Relaxed structures from a DFT study of In on Ga's site next to interstitial Li in GaN (P63mc)

They can include metastable forms, forms that only their symmetry keeps from distorting, and reference structures, such as a clean host or a free molecule. Many lattices were held, and may come from another functional. Learned potentials proposed many of the starting structures, and made any amorphous part.

A supercell with the defect (77 Ga, 1 In, 1 Li and 78 N atoms, charge +1), relaxed in r2SCAN:
157
Lattice="11.1438 -2.7574 5.1846 -1.592 -8.2721 10.3692 6.3679 -5.5148 -10.3692" pbc="T T T"
N 7.959 -6.455 -8.415
Ga 6.357 -7.365 -7.774
N 6.369 -7.352 -5.822
N 9.55 -7.359 -5.826
N 12.72 -7.359 -5.829
N 4.779 -4.591 -5.837
Ga 6.37 -9.191 -5.182
Ga 4.774 -6.43 -5.191
Ga 7.964 -6.444 -5.177
Ga 11.135 -6.457 -5.149
N 6.376 -9.184 -3.224
N 9.554 -9.193 -3.234
N 12.742 -9.191 -3.237
N 15.922 -9.186 -3.237
N 4.776 -6.421 -3.241
N 7.969 -6.43 -3.231
N 11.142 -6.447 -3.206
N 3.189 -3.668 -3.236
N 6.368 -3.68 -3.232
Ga 4.79 -10.11 -2.594
Ga 7.966 -10.104 -2.603
Ga 11.151 -10.104 -2.602
Ga 14.329 -10.111 -2.595
Ga 9.55 -7.36 -2.582
Ga 12.737 -7.358 -2.586
Ga 6.367 -7.33 -2.622
Ga 15.908 -7.349 -2.603
Ga 4.773 -4.588 -2.593
Ga 7.954 -4.596 -2.581
N 11.147 -10.097 -0.653
N 6.365 -7.289 -0.667
N 3.169 -1.84 -0.651
N 6.352 -12.857 -0.636
N 4.793 -10.12 -0.619
N 7.946 -10.103 -0.636
N 14.33 -10.11 -0.643
N 3.186 -7.355 -0.64
N 9.55 -7.357 -0.631
N 12.741 -7.35 -0.638
N 4.77 -4.584 -0.641
N 7.963 -4.594 -0.636
N 11.144 -4.599 -0.637
Ga 4.675 -12.006 -0.083
Ga 8.014 -11.98 -0.093
Ga 6.368 -9.081 -0.082
Ga 11.195 -11.931 -0.029
Ga 14.343 -11.948 -0.002
Ga 3.183 -9.188 0.004
Ga 9.559 -9.191 0.003
Ga 12.744 -9.184 -0.001
Ga 4.759 -6.412 -0.001
Ga 7.975 -6.418 0.003
Ga 11.148 -6.436 0
Ga 14.329 -6.433 0
Ga 3.175 -3.678 0
Ga 6.371 -3.685 0.001
Ga 9.555 -3.678 -0.005
Ga 1.587 -0.922 0
Li 6.302 -10.997 1.173
N 4.769 -11.927 1.926
N 7.817 -11.87 1.888
N 11.274 -11.872 1.901
N 6.346 -9.204 1.928
N 12.762 -9.164 1.949
N 4.768 -6.445 1.95
N 9.547 -3.689 1.948
N 14.362 -11.944 1.954
N 3.152 -9.177 1.956
N 9.572 -9.189 1.957
N 7.959 -6.456 1.952
N 1.578 -6.439 1.956
N 11.148 -6.431 1.953
N 3.169 -3.714 1.95
N 6.376 -3.71 1.95
Ga 6.329 -12.929 2.635
In 9.555 -12.871 2.583
Ga 12.778 -12.861 2.59
Ga 7.994 -10.052 2.639
Ga 11.188 -10.077 2.596
Ga 14.337 -10.104 2.588
Ga 6.358 -7.355 2.586
Ga 3.167 -7.34 2.599
Ga 9.563 -7.346 2.596
Ga 12.745 -7.338 2.593
Ga 1.579 -4.608 2.599
Ga 4.773 -4.606 2.59
Ga 7.961 -4.617 2.589
Ga 11.142 -4.595 2.591
Ga 3.173 -1.891 2.592
Ga 6.376 -1.88 2.586
Ga 4.696 -10.067 2.65
N 14.266 -15.658 4.516
N 12.739 -12.868 4.546
N 11.147 -10.112 4.548
N 6.366 -7.363 4.537
N 9.554 -7.358 4.546
N 12.733 -7.355 4.544
N 4.774 -4.601 4.542
N 7.951 -4.611 4.54
N 11.141 -4.595 4.546
N 6.368 -12.87 4.561
N 1.592 -10.11 4.554
N 4.77 -10.108 4.569
N 7.964 -10.109 4.565
N 3.181 -7.352 4.552
N 1.59 -4.599 4.553
N 9.549 -12.868 4.693
Ga 12.703 -14.705 5.182
Ga 4.769 -11.955 5.195
Ga 7.948 -11.941 5.233
Ga 11.16 -11.938 5.222
Ga 3.171 -9.184 5.201
Ga 6.368 -9.187 5.198
Ga 9.563 -9.189 5.202
Ga 12.736 -9.189 5.188
Ga 1.59 -6.435 5.194
Ga 4.778 -6.436 5.182
Ga 7.959 -6.444 5.182
Ga 11.145 -6.438 5.186
Ga 3.184 -3.684 5.183
Ga 6.365 -3.686 5.181
Ga 9.536 -3.705 5.181
N 12.73 -14.701 7.133
N 3.186 -9.192 7.147
N 6.371 -9.191 7.139
N 9.551 -9.193 7.149
N 4.786 -6.432 7.135
N 7.965 -6.433 7.132
N 11.14 -6.438 7.138
N 7.947 -11.941 7.17
N 11.14 -11.943 7.165
N 1.596 -6.437 7.155
Ga 9.545 -12.872 7.779
Ga 12.716 -12.869 7.791
Ga 1.587 -10.109 7.77
Ga 4.783 -10.115 7.77
Ga 7.96 -10.105 7.793
Ga 11.138 -10.109 7.796
Ga -0.006 -7.358 7.766
Ga 3.203 -7.356 7.764
Ga 6.379 -7.353 7.77
Ga 9.551 -7.353 7.779
N 4.793 -10.125 9.715
N 7.963 -10.107 9.743
N 11.143 -10.109 9.747
N 3.228 -7.375 9.734
N 6.393 -7.357 9.715
N 9.561 -7.353 9.732
Ga 3.192 -9.241 10.337
Ga 11.138 -11.952 10.371
Ga 6.367 -9.189 10.364
Ga 9.552 -9.188 10.375
N 11.14 -11.948 12.323
N 3.176 -9.343 12.265
N 6.354 -9.187 12.317
N 9.545 -9.193 12.334
Ga 7.939 -10.124 12.929
